Formula & Space group & System & Theory & Remark & Result \\
\hline
Pca2₁ HfO$_2$ with 3.12% Ca on cation sites, compensated by vacancies on 1.56% of O sites & - & coherently strained (111) film, 0% biaxial, disorder represented by one Hf$_{31}$CaO$_{63}$ quasirandom cell, single ferroelectric domain, 1-axis long, 3-axis parallel to the fluorite-referenced polarization & PBEsol & not checked against measurements & piezoelectric constant e$_{33}$ -1.22 C/m2; piezoelectric constant e$_{31}$ -1.33 C/m2; piezoelectric constant e$_{32}$ -1.37 C/m2; piezoelectric constant e$_{15}$ -0.20 C/m2; piezoelectric constant e$_{24}$ 0.62 C/m2 \\
interstitially incorporated Mo in amorphous Cu$_{50}$Zr$_{50}$ & - & initially placed in the largest voids and relaxed, averaged over sites & r2SCAN & a learned potential made the glass & Bader charge of Mo at the saddle point of the lowest-barrier hop -1.17 e; volume assigned to molybdenum by Bader partitioning at the transition state of the lowest-activation-energy hop 23.1 Å^3; local moment on the Mo atom at the top of the lowest migration barrier 0.0 μ_B; shortest interatomic distance to Mo at the saddle point of the minimum-barrier jump 2.49 Å \\
gas-phase ion-pair formation e⁻ + SiH2(NHMe2) → SiH(NHMe2)⁺ + H⁻ + e⁻ & - & - & r2SCAN-D4//ωB97X-D3(BJ) & not checked against measurements & minimum energy thermochemically required for the reaction at 0 K 8.78 eV \\
the aqueous cleavage of the Al-N bond of Al(OH)2(H2O)-NHAl(OH)2(H2O) (a cluster model of AlN) by HF & - & 3 further explicit waters, etchant at 1 mol/L, a path on which the metal first binds the new group & LC-ωPBE-D3(BJ)/SMD//B3LYP-D4 & this method missed its lab check; the change with temperature is unreliable; the metal has fewer neighbors than in many solids, so may react far more easily than its film; the metal may hold too few waters; ωB97M-V's barriers on metals are below measured ones; forms with a further bridge, which can be much lower, were left out & log₁₀(k$_{TST}$/s⁻¹) per bond (80 °C, [etchant] = 1 M) 5.1 \\
gas-phase dissociative ionization e⁻ + Nb(OEt) → Nb + OEt⁺ (rearranged) + 2 e⁻ & - & - & r2SCAN-D4//ωB97X-D3(BJ) & not checked against measurements & minimum energy thermochemically required for the reaction at 0 K 10.50 eV \\
clean, distorted cubic TaN(100) surface & - & C atom (in C4F6; bonded to 2 F and 2 C; one of 2 alike) of reacted octafluorocyclobutane (split into C4F6 (on Ta) and 2 × F (on Ta)), adsorbate coverage of 0.65 per nm² & PBEsol ΔSCF on r2SCAN+rVV10 geometries & its lab check passed, but had no case like this; the thin slab distorts; the surface is metastable, as it has a lower form; the slab is probably too thin, so it may be 0.4 eV off; other products may be lower & C 1s core-electron binding energy (CEBE) from E$_F$ on a scale anchored to one measured line 290.65 eV \\
Al(CH$_3$CH(CH$_2$)CH$_3$)Cl$_2$* decomposition to Al(CH$_3$CH(CH$_2$)CH$_3$)Cl* + Cl* over the Al/Sc-terminated (111) surface of Al$_3$Sc & - & - & harmonic transition-state theory on r2SCAN+rVV10//rev-vdW-DF2 & the same calculation in rev-vdW-DF2 missed its lab check on barriers & log10(k$_1$/s⁻¹), forward step, T = 200 °C 11.3; log10(k$_1$/s⁻¹), forward step, T = 300 °C 11.5; log10(k$_1$/s⁻¹), forward step, T = 400 °C 11.7; log10 of the reverse rate constant in s⁻¹ at 300 °C, per site at unit coverages 9.5; log10 of the reaction probability per incident gas molecule at 300 °C 0.0 \\
the coincidence interface of Cu(111) with two sheets of graphene & - & matched at 12:13 surface cells, rotated by 16.1°, graphene strained by -1.5% and -1.5% & r2SCAN+rVV10 & not checked against measurements; an idealized interface & W$_{sep}$ for cleavage within the Cu, interfacial Cu layer left on the interface 3.25 J/m2 \\
perovskite SrTiO$_3$:Y,Al (6 Y_Sr + 6 Al_Ti per 8 f.u.) & - & one quasi-random cell, stress-free, space group Pm, pseudocubic axes a ≤ b ≤ c, single domain at 0 K and fixed strain & LDA & not checked against measurements; omits the quantum motion that keeps real SrTiO3 non-polar & dielectric constant along a between fields of ±1 MV/cm 24.5; a-axis polarisation induced by a field of 1 MV/cm 2.09 μC cm⁻²; dielectric energy density under a field of 1 MV/cm applied along a 1.04 J/cm³ \\
single Li atom on freestanding pristine monolayer 1T-ZrS$_2$ & - & - & HSE06+rVV10 on r2SCAN+rVV10 geometries & not checked against measurements; may not be converged & cross-layer diffusion barrier starting at the landing site 3.63 eV \\
GaN:S (P6_3mc, N_S = 9.2×10²⁰ cm⁻³, substitutional on 2.08% of the N sublattice) & - & non-SOC calculation, ordered array of neutral impurities, host at its undoped r2SCAN lattice constants & HSE06 on r2SCAN geometries & this method missed its lab check & rigid-band blue shift of the absorption edge of the undoped host at the same electron density 1.324 eV; rigid-band electron optical effective mass of the undoped host at equal carrier density 0.406 m₀; bare plasma frequency ω$_p$ of the pristine host under rigid-band n-type doping to the same carrier density 1.76 eV \\
wurtzite CdS & P63mc & As on S's site & DD-RSH-CAM & - & shortest As–S bond length, q = +5 2.28 Å; As displacement from the ideal lattice site, charge state +5 2.11 Å; shortest As–S bond length, q = +3 2.29 Å; As displacement from the ideal lattice site, charge state +3 2.20 Å; shortest As–S bond length, q = +1 2.35 Å; As displacement from the ideal lattice site, charge state +1 0.72 Å \\
gaseous CF3CH2CF3 & - & name: 1,1,1,3,3,3-hexafluoropropane & PBE0-D3(BJ)//ωB97X-D3(BJ) & not checked against measurements; the ion is at best metastable & EA (adiabatic, to the rearranged anion) -0.40 eV; VDE (rearranged anion) 3.38 eV \\
cuprite Cu$_2$O & - & Fe interstitial defect & HSE06 & a lower state may be missing; the guest may have taken a host atom's site; a further charge may be stable; this method missed its lab check & most positive stable charge 2 e \\
InGaZnO$_4$ in a low-density amorphous state at 5.53 g/cm³ & - & O atom (bonded to 1 In, 1 Ga and 2 Zn; 3.78 Å from the defect) at interstitial H (charge +1; as a hydroxyl; nearest metals Zn at 2.4 Å, Zn at 2.5 Å, Zn at 2.7 Å, In at 3.1 Å and Ga at 3.4 Å) & LAK on r2SCAN geometries & such values missed their lab check; a learned potential made the glass; includes a lasting rearrangement of the glass; the sign means little, as η is near 1 & C_Q(¹⁷O) -2.83 MHz \\
c-BAs & - & O at the As position, +1 charge state, O displaced from the lattice site on relaxation, without phonon–carrier scattering & PBEsol (partly with r2SCAN force constants) + T-matrix and Boltzmann transport & the same calculation in r2SCAN missed its lab check on dopants that give free carriers; from a small supercell, whose images affect the defect strongly & critical defect density n$_c$ for a 10% loss of lattice thermal conductivity (LTC) at room temperature 3.3e+17 cm^-3; critical defect density n$_c$ for a 50% loss of lattice thermal conductivity (LTC) at room temperature 3.3e+18 cm^-3 \\
gas-phase dissociative electron attachment e⁻ + ZrMeCl → ZrMe + Cl⁻ & - & - & ωB97M-V//ωB97X-D3(BJ) & not checked against measurements; a ground state's spin is unsure & minimum energy thermochemically required for the reaction at 0 K 1.57 eV \\
Si & - & complex of Pt at a substitutional site and a F interstitial defect, charge 0, spin 1/2, about Cs symmetry, nucleus: Si with 4 Si at 2.34 to 2.37 Å, 4.02 Å from the atom with the most spin, mean of 2 alike & DD-PBE0 on HSE06 geometries & sensitive to the k-mesh & local spin population from Voronoi analysis 0.022 electrons \\
amorphous Al2O3 with 7.2 OH per nm² & - & reaction [C4H10O3P]* + Mo(CO)6 → [C4H10O3P]Mo(CO)5* + CO at a full inhibitor layer of butylphosphonic acid (bound by BuPO3H2 + OH* → PC4H10O3* + H2O; 5.4 per nm²), less one molecule per cell,, 1.11 nm² cell & HSE06-D3(BJ)//r2SCAN+rVV10 & not checked against measurements; one patch of a glass that a learned potential made; the reference layer relaxed to a lower form; the slab has a lower form & ΔE, separated reactants → adsorbed products 1.20 eV; reaction energy between isolated reactants and isolated products 1.21 eV \\
amorphous Ga-Zn oxide (Ga:Zn = 1:5) & - & Zn atom (neighbours O at 1.90, 1.97 and 1.99 Å; nearest metal Zn at 2.90 Å; 1.99 Å from the defect) with the most spin in its sphere at an O vacancy (charge +1; the missing O was bonded to 4 Zn; nearest metals Zn at 2.0 Å, Zn at 2.0 Å, Zn at 2.1 Å, Zn at 2.2 Å and Zn at 2.8 Å) & LAK on r2SCAN geometries & not checked against measurements; a learned potential made the glass; it may ionize in a larger cell; the isotropic part lacks core polarization; this form is never the stable one in HSE06 & A$_{iso}$(⁶⁷Zn) 137 MHz; zinc-67 principal hyperfine parameter A of smallest magnitude 131 MHz; intermediate-magnitude principal component of the zinc-67 hyperfine interaction 132 MHz; principal ⁶⁷Zn HFCC (largest in magnitude) 149 MHz \\
Mo & - & W at a substitutional site & PBEsol & this method missed its lab check & one third of the trace of the isotropic elastic dipole tensor, Tr(P)/3 (positive if the defect expands the lattice) 0.7 eV \\
aqueous cleavage of the Si-Si bond of Si(AsH2)(SiH3)(OH)-SiH3 (a cluster model of silicon with arsenic) by water & - & direct pathway with no adduct intermediate, in pure water, 3 extra water molecules treated explicitly & r2SCAN-D4/SMD//B3LYP-D4 & this method missed its lab check; in ωB97M-V/SMD it lies below a neighboring minimum, so is no barrier from that side & free energy of the second transition state (3 hydrogen transfers) with respect to the isolated reactants at 25 °C 77.9 kJ mol⁻¹ \\
gas-phase reaction BCl3(SMe2) → BCl3 + Me2S & - & - & a collision-limit estimate on r2SCAN-D4//PBE0-D3(BJ) & not checked against measurements & common logarithm of an upper bound on the high-pressure-limit rate constant in s⁻¹ at 200 °C 10.9; common logarithm of an upper bound on the high-pressure-limit rate constant in s⁻¹ at 300 °C 12.1; common logarithm of an upper bound on the high-pressure-limit rate constant in s⁻¹ at 400 °C 13.0 \\
SiBr$_2$ on Si-terminated Mo$_3$Si(110) & - & - & RPBE//rev-vdW-DF2 & the same calculation in rev-vdW-DF2 missed its lab check; some starts fell apart, so it may be short-lived & E$_{ad}$ (negative = bound) -1.73 eV; formation energy w.r.t. HBr(g) + SiH$_4$(g) + H$_2$(g) -1.87 eV \\
reaction in which H$_3$PO$_4$ cleaves the B–O bond of the borosilicate glass model fragment B(OH)F-OSi(OH)$_3$ in an aqueous medium & - & 3 extra explicit H2O, [etchant] = 1 M, associative pathway & ωB97M-V/C-PCM//B3LYP-D4 & this method missed its lab check & free energy of the pre-reaction complex with respect to the isolated reactants at 25 °C 28.1 kJ mol⁻¹; G$_{rel}$ of the 1st intermediate (adduct, T = 25 °C, referenced to separated reactants) -1.0 kJ mol⁻¹; free energy of the second transition state (2 hydrogen transfers) with respect to the isolated reactants at 25 °C 38.6 kJ mol⁻¹; ΔG(separated reactants → adduct Int2) at 25 °C 43.4 kJ mol⁻¹; Gibbs free energy of TS3 (B-O bond cleavage) relative to the separated reactants at 25 °C 47.8 kJ mol⁻¹; G(product complex) − G(separated reactants) at 25 °C 25.6 kJ mol⁻¹ \\
amorphous Ga-Zn mixed oxide with a molar Ga-to-Zn ratio of 2:1 & - & Zn atom (neighbours O at 1.92, 1.95 and 2.03 Å; nearest metal Zn at 2.98 Å; 1.91 Å from the defect) at an O vacancy (charge +1; the missing O was bonded to 2 Ga and 1 Zn; nearest metals Zn at 1.9 Å, Ga at 1.9 Å, Ga at 2.5 Å, Ga at 3.1 Å and Ga at 3.2 Å) & r2SCAN & not checked against measurements; a learned potential made the glass; the isotropic part lacks core polarization; this form is never the stable one in HSE06 & A$_{iso}$(⁶⁷Zn) 129 MHz; zinc-67 principal hyperfine parameter A of smallest magnitude 121 MHz; intermediate-magnitude principal component of the zinc-67 hyperfine interaction 124 MHz; principal ⁶⁷Zn HFCC (largest in magnitude) 141 MHz \\
polar o-phase (Pca21) HfO$_2$ (001) film with 6 layers of metal ions and vacuum on both sides & - & 1×2 slab, polar c axis, OH⁻ and H⁺ adsorbed on the positive and negative faces respectively (2 each), 1 Be-for-Hf substitution and 1 O vacancy, counts per 52 Å² cell, dopants mid-slab & r2SCAN+rVV10 & not checked against measurements; the doped film is only metastable & avg. effective CN of Be 3.0; average Be–ligand distance in the first coordination shell 1.554 Å; average net Bader charge per Be atom 1.73 e; smallest separation between beryllium and a vacant oxygen site 3.06 Å; average change in bond vectors far from the dopants 0.10 Å \\
elementary step SiHN(C(CH$_3$)(NCH$_3$))(CH$_3$)* → SiN(C(CH$_3$)(NCH$_3$))(CH$_3$)* + H* on CoSi(100) with mixed Co/Si termination & - & - & r2SCAN+rVV10//rev-vdW-DF2 & not checked against measurements; the slab's lower magnetic state isn't used & reaction energy for separately adsorbed reactants and products 0.33 eV \\
β-Si$_3$N$_4$(0001) with surface group densities of 6.0 nm⁻² (OH) and 6.0 nm⁻² (NH) & - & reaction O-H* + HfCl4 → O-HfCl3* + HCl at a full inhibitor layer of (dimethylamino)trimethylsilane (bound by SiMe3(NMe2) + H* → SiC3H9* + C2H7N; 2.0 per nm²), supercell area of 1.50 nm² & r2SCAN+rVV10 & not checked against measurements; the slab has a lower form & reaction energy between isolated reactants and isolated products 0.56 eV \\
the aqueous conversion of [Ta(C3H2O4)(C3H3O4)(OH)2(H2O)] (octahedral, singlet, ligand bound by 3 carboxyl O, protonated at carboxyl O) to [Ta(C3H2O4)(C3H3O4)(OH)2] (octahedral, singlet, ligand bound by 4 carboxyl O, protonated at carboxyl O) & - & balanced by liquid water; ligand, in any protonation state: malonate & ωB97M-V/SMD//B3LYP-D4 with 12 explicit outer waters and a learned potential's vibrations & not checked against measurements; unsure by about 10 kJ/mol & ΔG°(25 °C) 17.0 kJ mol⁻¹ \\
bare RuAl (110) substrate & - & O atom (bonded to O, and to Ru of the surface; one of 2 alike) of intact adsorbed O2, adsorbate coverage of 1.00 per nm² & RPBE ΔSCF on r2SCAN+rVV10 geometries & not checked against measurements; at best metastable, as a reacted form is lower & O 1s CLS relative to O coordinated to 2 H in an isolated H$_2$O molecule, with the pre-adsorption surface work function added -4.36 eV \\
AlB$_2$ & P6/mmm & r²SCAN geometry & HSE06 & - & ρ₀λ product along a (constant mean free path approximation) 11.0 ×10⁻¹⁶ Ω m²; resistivity–mean free path product for transport along c, constant-λ approximation 6.93 ×10⁻¹⁶ Ω m²; ρ$_{0λ}$ from the directionally averaged conductivity in the constant-mean-free-path approximation 9.19 ×10⁻¹⁶ Ω m² \\